Simulation summary

Compound & Symmetry & Case & Functional & Remark & Result \\
\hline
ionizing electron–SiH(OH)$_2$ collision producing SiH(OH) + OH⁺ + 2e in the gas phase & - & - & r²SCAN-D4//ωB97X-D3(BJ) & not checked against measurements & thermochemical threshold energy at 0 K 17.14 eV \\
amorphous SiO$_2$ surface bearing 4.1 OH groups per nm² & - & reaction OH* + MeSH → SMe* + H2O (MeSH = methanethiol), 1.45 nm² cell, gas at 10 Pa & transition-state theory on optB88-vdW//r²SCAN+rVV10 & r2SCAN+rVV10 missed its lab check on sticking probabilities; one patch of a glass that a learned potential made; the adsorbed and transition states count from slightly different forms of the surface; the reference surface relaxed to a lower form; the slab has a lower form & log10 of the net rate per site in s⁻¹, ignoring competing reactions (150 °C) -13.1; log10 of the net rate per site in s⁻¹, ignoring competing reactions (250 °C) -10.7; log10 of the net rate per site in s⁻¹, ignoring competing reactions (350 °C) -9.0; log10 of the net rate per site in s⁻¹, ignoring competing reactions (450 °C) -7.8 \\
zinc-blende SiGe & F-43m & vacancy of Ge, an ordered alloy, net spin 2 μB at charge -2 and 1 μB at charge -3 & DD-r²SCAN & the same atoms are lower as another defect; the spin is unsure; it has rearranged away from the named sites & transition level above valence band (-2/-3) 0.42 eV; transition level below conduction band (-2/-3) 0.68 eV \\
amorphous InGaZnO4 (cooled at 270 K/ps) & - & Ga atom (bonded to 4 O at 1.83 to 1.92 Å), defect-free, quenched sample 4 & HSE06 on r²SCAN geometries & such values missed their lab check; a learned potential made the glass & quadrupole coupling C_Q of ⁷¹Ga 18.1 MHz \\
4H-silicon carbide & - & B$_{\mathrm{C}}$, 4H polytype, charge 0, spin 1/2, on the quasi-cubic site of C, about C1 symmetry, nucleus: C with 4 Si at 1.89 to 1.91 Å, 3.06 Å from the atom with the most spin, mean of 2 alike & r²SCAN on HSE06 geometries & - & net spin on the atom (in its Voronoi cell) 0.096 electrons \\
bond scission of adsorbed HCHO that gives CH$_2$* and O* on rhodium (211) & - & - & optB88-vdW//rev-vdW-DF2 & not checked against measurements & reaction energy (each species adsorbed separately) -0.29 eV \\
amorphous In-Ga-Zn oxide (In:Ga:Zn = 1:1:2) & - & In atom (bonded to 5 O; to 6 O without the defect; 2.45 Å from the defect) at an O vacancy holding two H (charge +2; as one H on metal and a hydroxyl; the missing O was bonded to 2 In and 2 Zn; nearest metals Zn at 1.8 Å, In at 2.1 Å, In at 2.4 Å, Zn at 3.0 Å and Ga at 3.4 Å) & HSE06 on r²SCAN geometries & such values missed their lab check, which had only other elements; a learned potential made the glass & quadrupole coupling C_Q of ¹¹⁵In -254 MHz \\
anion-substituted WZ Al$_{0.67}$Sc$_{0.33}$N ([P] = 2.08% of anions) & - & stress-free, one quasi-random Al32Sc16PN47 cell & HSE06 & not checked against measurements & lattice constant a 3.281 Å; lattice constant c 5.002 Å \\
the gas-phase protolysis IrCl(CO)3 + N2H4 → Ir(NH2NH)(CO)3 + HCl & - & - & r²SCAN-D4//ωB97X-D3(BJ) & the same calculation in ωB97M-V missed its lab check on transition metals' reaction enthalpies & reaction enthalpy at 298 K 68.7 kJ/mol \\
In-Ga-Zn oxide (amorphous, 1:2:1 metal atomic ratio) & - & O atom (bonded to 1 In and 2 Ga; 2.99 Å from the defect) at an O vacancy (charge 0; the missing O was bonded to 3 In and 1 Ga; nearest metals In at 1.3 Å, Ga at 2.0 Å, In at 2.4 Å, In at 2.5 Å and Zn at 3.1 Å) & LAK on r²SCAN geometries & such values missed their lab check; a learned potential made the glass & quadrupole coupling C_Q of ¹⁷O 5.32 MHz \\
monoclinic gallium oxide & - & Cr$_{\mathrm{Ga}}$, on the Ga site with 4 O neighbours at a mean 1.84 Å, net spin 0 μB at charge +3 and 1 μB at charge +2 & DD-r²SCAN & - & mass-weighted displacement ΔQ between the charge states (+3/+2) 2.18 amu^½ Å; largest displacement of an atom between the charge states (+3/+2) 0.15 Å \\
gas-phase reaction BBr3 + H2S → BBr2(SH) + HBr & - & - & PBE0-D3(BJ) & - & magnitude of the transition state's imaginary frequency 708 cm-1; S-H distance in the transition state (breaking bond) 1.684 Å; B-Br distance in the transition state (breaking bond) 2.386 Å; Br-H distance in the transition state (forming bond) 1.652 Å; B-S distance in the transition state (forming bond) 1.924 Å \\
wurtzite GaN & P63mc & Mg on Ga's site next to interstitial F, in its lowest form at each charge & r2SCAN & not checked against measurements & lowest principal value of the elastic dipole (positive if it expands the crystal) (charge 0) 11.8 eV; middle principal value of the elastic dipole (positive if it expands the crystal) (charge 0) 13.5 eV; highest principal value of the elastic dipole (positive if it expands the crystal) (charge 0) 20.5 eV \\
AlN(10$\bar{1}$0) with one OH adsorbed at each top-layer Al site and one H at each top-layer N site & - & surface N atom (bonded to 4 Al; 2.6 Å below the surface's top heavy atom; one of 6 alike) & PBEsol ΔSCF on r²SCAN+rVV10 geometries & its lab check passed, but had no case like this; the surface is metastable, as it has a lower form & core-level N 1s binding energy (from the vacuum level, calibrated to one measured line) 401.96 eV; core-level N 1s binding-energy shift (relative to the substrate's own line) 0.09 eV \\
monoclinic hafnium oxide & P2$_1$/c & Au$_{\mathrm{Hf}}$ & HSE06 & a charge may not be stable & zero phonon line (hole capture at charge -2) 3.37 eV; relaxation energy (hole capture at charge -2) 1.28 eV; mean phonon energy (hole capture at charge -2) 64 meV; lower bound on the Huang Rhys factor (hole capture at charge -2) 19.9; classical barrier to nonradiative capture (hole capture at charge -2) 0.85 eV; emission peak if radiative (hole capture at charge -2) 2.09 eV \\
reaction Ru(acac)(CO)* → Ru(acac)* + CO* on Ru(0001) & - & acac: acetylacetonate & RPBE//rev-vdW-DF2 & - & activation barrier from the adsorbed reactant 0.83 eV \\
Ti vacancy in a stack of monoclinic ZrO2(010) between TiN(001) electrodes with 5.5 more O per nm² & - & in the electrode's outer plane at interface 1, at a site bonded to 5 N + 1 O, 9.2×10¹³ per cm² & LAK & one site in one model; only its sign was checked against measurements & shift of the electron barrier (positive if the effective work function rises) -0.02 eV \\
t-phase (P42/nmc) ZrO$_2$ with La and Al dopants on 3.12% and 3.12% of the cation sites and compensating vacancies on 1.56% of the O sublattice & - & stress-free, one quasi-random Zr30LaAlO63 cell & r2SCAN & the same calculation in r2SCAN+rVV10 missed its lab check; the tetragonal cell is distorted, and is tetragonal only on average & mean static permittivity (at fixed strain) 43.5; lowest principal static permittivity (at fixed strain) 20.3; middle principal static permittivity (at fixed strain) 47.5; highest principal static permittivity (at fixed strain) 62.7 \\
reactant complex of the gas-phase reaction HfCpCl3 + SiF(OSiH3)3 → HfCpCl2F + SiCl(OSiH3)3 & - & singlet; second reactant: a molecular model of a fluoride; surface modeled: silica & ωB97X-D3(BJ) & - & entropy at 298 K and 1 bar relative to the separated reactants -203.2 J/(mol K); total Hirshfeld charge on the first reactant's atoms -0.02 e \\
Pd$_2$Al$_3$ & P$\bar{3}$m1 & Al on Pd's site paired with one Pd vacancy & r2SCAN & not checked against measurements; a lower path may exist & migration volume (along c) 8.5 Å³; Vineyard attempt frequency (along c) 14 THz; magnitude of the saddle's imaginary frequency (along c) 3.6 THz \\
reaction Ti(N(CH3)2)2N* → Ti(N(CH3)2)N* + N(CH3)2* on N/Ti-terminated TiN(100) & - & - & harmonic transition-state theory on r²SCAN+rVV10//rev-vdW-DF2 & the same calculation in rev-vdW-DF2 missed its lab check on barriers & log10 of the forward rate constant in s⁻¹ (200 °C) -7.9; log10 of the forward rate constant in s⁻¹ (300 °C) -4.3; log10 of the forward rate constant in s⁻¹ (400 °C) -1.7; log10 of the backward rate constant in s⁻¹ (300 °C, per site at unit coverages) 8.2 \\
reaction SO(OH)⁺(g) → SO⁺(g) + OH(g) & - & - & ωB97M-V//ωB97X-D3(BJ) & not checked against measurements & dissociation energy at 0 K 4.47 eV \\
2L HfS$_2$ with antiparallel AbC-AcB stacking order & - & under a vertical pressure of 8 GPa, sites lettered from the bottom, anions in capitals & optB86b-vdW & not checked against measurements & valence band maximum relative to the vacuum above -6.399 eV; conduction band minimum relative to the vacuum above -5.310 eV \\
vacuum-separated ZrO$_2$ (100) slab containing 6 cation layers and constructed from the monoclinic structure (space group P21/c) & - & with 1 × (3 O replaced by 2 N) on each face per 28 Å² cell & r²SCAN+rVV10 & the same calculation in HSE06 missed its lab check; the k-mesh can miss a band edge & ionisation energy (from the bulk band edge, mean of both faces) 5.92 eV \\